Formula; Space group; Case; Functional; Remark; Result
Cr3GaC2; P63/mmc; neutral C vacancy, 48-atom cell, from the pure elements; PET-OMat-S (machine-learned potential); -; formation enthalpy 0.4 eV
HgAlSCl(112̄0) surface; P3m1, trigonal; 3.6 Å slab; HISS+SOC; -; electron affinity 2.5 eV
LaRhPdGa₂; P4/nmm, tetragonal; neutral vacancy on the Rh sublattice, periodic cell with 30 atoms; HSE06; -; electronic DOS in a window of about ±0.4 eV centered on the Fermi energy 0.433 states/eV per atom
Mg₄Co(001) surface; C2/c, monoclinic; 7.8 Å slab; LDA; doubtful: it includes the strain energy of another functional's geometry; surface energy per unit area 1.0 J/m2
Ba₂OsH₆; Fm3̄m, cubic; neutral vacancy on the Ba sublattice, 36-site supercell, all Δμ = 0 relative to the elemental phases; r2SCAN; -; formation enthalpy 5.7 eV
GdNi₄As₂; P4₂/mnm, tetragonal; -; SevenNet-l3i5 (machine-learned potential); -; volume per atom 14 Å3/atom
ScRuCoP₂(100) surface; I4̄m2, tetragonal; 3.8 Å slab; r2SCAN+rVV10; doubtful; electronic DOS in a window of about ±0.2 eV centered on the Fermi energy 0.412 states/eV per atom
CaFe₂Si₂; I4/mmm, tetragonal; -; HSEsol; -; "electronic DOS in a window of about ±0.4 eV centered on the Fermi energy 0.434 states/eV per atom; spin polarisation of the electronic states near the Fermi level -8.74 %; largest on-site spin moment 2.750 μ_B"
ZrSnSe₄; Pmn2₁, orthorhombic; -; optB88-vdW; -; theoretical band gap 0.0 eV
InGaPAs; P2, monoclinic; Pb substitutional on In (site 1 of 2), site fraction 1/6; r2SCAN; doubtful; substitutional energy 1.6 eV
InAl₄Sb₅; Imm2, orthorhombic; -; HSE06; doubtful: it includes the strain energy of another functional's geometry; formation energy per atom -0.3 eV atom⁻¹
Sc2Ni3Si; P63/mmc; -; r2SCAN; -; "lattice parameter along the a axis 4.972 Å; lattice constant c 7.666 Å; ρ 5.951 g cm⁻³; mean distance to the closest neighbouring atom 2.520 Å; mean bond length at the Si site for 6-fold coordination 2.399 Å"